Calculated properties

Ge2 Ni1 Pt1 Ti2 in P4̄m2 by r²SCAN => shear modulus (Hill average) 77.95 GPa, Young's modulus (Hill average) 201.5 GPa, highest zone-centre vibration of the computed cell 308.7 cm⁻¹, energy of mixing from TiPtGe and TiNiGe in the F-43m structure 21.62 meV/atom, Poisson's ratio (Hill average) 0.293, longitudinal speed of sound in a polycrystal 5.611 km/s
Ba2 Ir1 Ni1 O6 in Fm3̄m, +3% biaxial strain in the (001) plane, other dimensions held by r²SCAN+rVV10 => computed band gap 0.59 eV
Ag1 H6 Ir1 K1 Na1 in F4̄3m by r²SCAN+D3(BJ) => volume 10.8 Å³ per atom
Al2PSb in P3m1, +2% biaxial strain in the (0001) plane by GGA-PBEsol (remark: doubtful: the gap is so narrow that the bands may be crossed or inverted) => computed band gap 0.14 eV
Hf1 N2 Zn1 in I4̄2d by GGA-PBEsol => lowest optical phonon at the zone centre (negative if imaginary) 130.7 cm⁻¹, mean electronic relative permittivity 6.847, mean lattice thermal conductivity at 300 K 19.11 W/(m K), lattice thermal conductivity across the c axis at 300 K 18.53 W/(m K), lattice thermal conductivity along the c axis at 300 K 20.28 W/(m K), mean lattice thermal conductivity at 300 K with a single isotope of each element 20.14 W/(m K)
Ga2At3 in I41/amd by PET-MAD-S 1.6 (machine-learned potential) (remark: without LO-TO splitting) => highest zone-center phonon 122 cm⁻¹
In4GaAs5 in I-4 by GGA-PBEsol => bulk modulus 58 GPa
Ag1 Cl6 Rb1 Sn1 in P312 by r²SCAN => lowest optical phonon at the zone centre (negative if imaginary) 18.27 cm⁻¹
Ba4 Hf3 O12 Pb1 in P4/mmm by MACE-MPA-0 (machine-learned potential) (remark: without LO-TO splitting) => highest zone-center phonon 725 cm⁻¹
CaMg5As4 in P-3m1 by HSE12 => computed band gap 1.88 eV
Pd4 S5 Se3 in P3m1 by BEEF-vdW => volume 19.7 Å³ per atom
C2 Ga1 Mo2 Ti1 in P6₃/mmc by HSE => lowest optical phonon at the zone centre (negative if imaginary) 70.99 cm⁻¹
delta-AuSn by r²SCAN+D3(BJ) => density of states within about 0.2 eV of the Fermi level 0.317 states/eV per atom, mean Fermi velocity 12.07 10⁵ m/s
BaSrCuSb2 in Cmc21 by DFT-LDA => density of states within about 0.2 eV of the Fermi level 0.618 states/eV per atom
CsRbNaAlH6 in F-43m by GGA-PBEsol => static dielectric constant 8.7
Po2 S1 Se1 Zn4 in I4̄, +3% uniaxial strain along [110], other dimensions held by GAM => energy relative to the unstrained cell 4.436 meV/atom, uniaxial stress, positive in tension 1.798 GPa